{"compound": "amorphous HfO2 with 6.7 OH per nm²", "system": "reaction O-H* + ZnEt2 → O-ZnEt* + C2H6 (ZnEt2 = diethylzinc) at a full inhibitor layer of aniline (bound by aniline + OH* → C6H6N* + H2O; 4.2 per nm²), less one molecule per cell,, 1.19 nm² cell, gas at 10 Pa", "method": "transition-state theory on optB88-vdW//r2SCAN+rVV10", "remark": "not checked against measurements; one patch of a glass that a learned potential made; with estimated vibrations", "log10(net TOF / s⁻¹) at 150 °C, without competing reactions": 0.6, "log10(net TOF / s⁻¹) at 250 °C, without competing reactions": 0.3, "log10(net TOF / s⁻¹) at 350 °C, without competing reactions": 0.1}
{"compound": "clean copper (111) surface", "system": "reaction C12H28NSi* + H2O → SiMe2(nOct)(NMe2) + OH* at a full inhibitor layer of (dimethylamino)dimethyl(octyl)silane (bound by SiMe2(nOct)(NMe2) → SiC12H28N* + ½ H2; 1.3 per nm²), 1.48 nm² cell", "method": "r2SCAN+rVV10", "remark": "crowded by its periodic images", "H–C separation at the saddle point for the bond that forms [Å]": 1.39, "d_TS(O–H) of the bond cleaved in the reaction [Å]": 1.25, "smallest of the 3 scissile carbon–copper bond distances at the transition state [Å]": 2.35, "longest carbon–copper distance in the transition state among the 3 such bonds broken in the reaction [Å]": 3.11, "d_TS(N–Cu) of the bond cleaved in the reaction [Å]": 2.29, "lower bound on ν_imag of the transition state [cm^-1]": 1303}
{"compound": "bare (100) face of TiN", "system": "reaction ZrCp(NMe2)3 → Zr(NMe2)3* + C5H5* (ZrCp(NMe2)3 = (cyclopentadienyl)tris(dimethylamido)zirconium), 1.16 nm² cell", "method": "rev-vdW-DF2//r2SCAN+rVV10", "remark": "r2SCAN+rVV10 missed its lab check on barriers; crowded by its periodic images; from a constrained structure, not a true saddle", "E_TS − E_IS, with the adsorbed state as initial state (IS) [eV]": 1.10}
{"compound": "amorphous SiO2 with 4.1×10¹⁴ OH/cm²", "system": "reaction [C6H5O]* + Ru(EtCp)2 → EtCp* + [C6H5O]Ru(EtCp) (Ru(EtCp)2 = bis(ethylcyclopentadienyl)ruthenium) at a full inhibitor layer of phenol (bound by phenol + OH* → C6H5O* + H2O; 4.1 per nm²), 1.45 nm² cell, gas at 10 Pa", "method": "transition-state theory on optB88-vdW//r2SCAN+rVV10", "remark": "not checked against measurements; from a constrained structure, not a true saddle; one patch of a glass that a learned potential made; the final products' energy is unknown; the slab has a lower form; with estimated vibrations", "log10(net TOF / s⁻¹) at 150 °C, without competing reactions": -58.3, "log10(net TOF / s⁻¹) at 250 °C, without competing reactions": -47.8, "log10(net TOF / s⁻¹) at 350 °C, without competing reactions": -40.7}
{"compound": "(2×1) oxygen-covered W(110) surface (½ ML in threefold sites)", "system": "reaction Hf(NMe2)4 → C8H23HfN4* + H* (by C-H scission, on the surface's metal atoms; Hf(NMe2)4 = tetrakis(dimethylamido)hafnium) at a full inhibitor layer of (dimethylamino)trimethylsilane (bound by SiMe3(NMe2) → SiC3H9* + C2H6N*; 1.2 per nm²), 1.70 nm² cell", "method": "r2SCAN+rVV10", "remark": "not checked against measurements; a product has no bond to the surface, and might desorb", "reaction energy to the adsorbed products, relative to the separated reactants [eV]": -0.28}
{"compound": "bare Ru(0001)", "system": "reaction Rh(acac)3 → C15H20O6Rh* + H* (by C-H scission; Rh(acac)3 = tris(acetylacetonato)rhodium), 1.57 nm² cell, gas at 10 Pa", "method": "transition-state theory on optB88-vdW//r2SCAN+rVV10", "remark": "r2SCAN+rVV10 missed its lab check on sticking probabilities; crowded by its periodic images; the adsorbed molecule has a nearly broken bond; with estimated vibrations", "Arrhenius activation energy referenced to the adsorbed state at 250 °C [eV]": 0.84, "log k (base 10, k in s⁻¹) for the surface reaction from the adsorbed state at 250 °C": 4.9}